Simulation summary

Q: What does HSEsol give for InAlSe2 in C2/c?
A: The theoretical E$_g$ is 0.92 eV.

Task: estimate the BLYP result for monoclinic NiCu$_2$Sn$_4$ in C2/m, monoclinic.
Answer: theoretical E$_g$ 0.00 eV

Task: estimate the HSE result for trigonal CsRb$_3$KNaAs$_2$ in P3m1, trigonal.
Answer: theoretical E$_g$ 0.48 eV

Task: estimate the HSE06+D3 result for triclinic Al$_3$InSe$_{10}$ in P1, triclinic.
Answer: theoretical E$_g$ 2.39 eV